{"compound": "Al₇InN₈", "space_group": "Cm, #8", "method": "r²SCAN with the gap of HSE06, with independent particles", "extinction coefficient k of the film at 193 nm": 0.38, "index of refraction of the film at 193 nm": 2.65}
{"compound": "Al₄InAgTe₈", "space_group": "C2, #5", "method": "r²SCAN with the gap of HSE06, with independent particles", "extinction coefficient k of the film at 193 nm": 2.25, "index of refraction of the film at 193 nm": 1.74}
{"compound": "V₅BiO₁₀", "space_group": "P1, #1", "method": "r²SCAN+U with the gap of HSE06, with independent particles", "extinction coefficient k of the film at 193 nm": 1.32, "index of refraction of the film at 193 nm": 2.21}
{"compound": "η-carbide-type Zn₃Zr₃O", "method": "r²SCAN, with independent particles", "extinction coefficient k of the film at 193 nm": 2.51, "index of refraction of the film at 193 nm": 1.29, "layer thickness d (OD = 3, λ = 193 nm) [nm]": 44}
{"compound": "FeIr6Ga5", "space_group": "Immm", "method": "r²SCAN, with independent particles", "extinction coefficient k of the film at 193 nm": 1.63, "index of refraction of the film at 193 nm": 2.46, "layer thickness d (OD = 3, λ = 193 nm) [nm]": 63}
{"compound": "Ga₂Sr₃O₆", "space_group": "R3, #146", "method": "r²SCAN with the gap of HSE06, with independent particles", "extinction coefficient k of the film at 193 nm": 0.27, "index of refraction of the film at 193 nm": 2.09}
{"compound": "HgMg₂", "space_group": "Pnma, #62", "method": "r²SCAN, with independent particles", "extinction coefficient k of the film at 193 nm": 1.46, "index of refraction of the film at 193 nm": 0.25}
{"compound": "Ca3Zr2O7", "space_group": "I4/mmm", "method": "r²SCAN with the gap of HSE06, with independent particles", "extinction coefficient k of the film at 193 nm": 0.49, "index of refraction of the film at 193 nm": 2.77}
{"compound": "ZnHf₂N", "space_group": "Cmcm, #63", "method": "r²SCAN, with independent particles", "extinction coefficient k of the film at 193 nm": 1.79, "index of refraction of the film at 193 nm": 1.94, "layer thickness d (OD = 3, λ = 193 nm) [nm]": 59}
{"compound": "Heusler MnRh₂Ge", "method": "r²SCAN, with independent particles", "extinction coefficient k of the film at 193 nm": 1.81, "index of refraction of the film at 193 nm": 1.77, "layer thickness d (OD = 3, λ = 193 nm) [nm]": 59}
{"compound": "CsAuP", "space_group": "Cmce", "method": "r²SCAN+rVV10 with the gap of HSE06, with independent particles", "extinction coefficient k of the film at 193 nm": 1.70, "index of refraction of the film at 193 nm": 1.52}
{"compound": "Er₂Li₂B₂SeO₁₀", "space_group": "P2₁/c, #14", "method": "r²SCAN with the gap of HSE06, with independent particles", "extinction coefficient k of the film at 193 nm": 0.20, "index of refraction of the film at 193 nm": 1.93}
{"compound": "CoHf₄N₂", "space_group": "Cmcm, #63", "method": "r²SCAN, with independent particles", "extinction coefficient k of the film at 193 nm": 1.84, "index of refraction of the film at 193 nm": 2.06}
{"compound": "MnPd19", "space_group": "P4/mmm", "method": "r²SCAN, with independent particles", "extinction coefficient k of the film at 193 nm": 1.52, "index of refraction of the film at 193 nm": 0.89}
{"compound": "MnNbSi", "space_group": "P6̄2m, #189", "method": "r²SCAN, with independent particles", "extinction coefficient k of the film at 193 nm": 2.07, "index of refraction of the film at 193 nm": 2.01, "layer thickness d (OD = 3, λ = 193 nm) [nm]": 51}
{"compound": "Tl₂Mg₄Ba", "space_group": "P4₂/mnm, #136", "method": "r²SCAN, with independent particles", "extinction coefficient k of the film at 193 nm": 1.52, "index of refraction of the film at 193 nm": 0.39}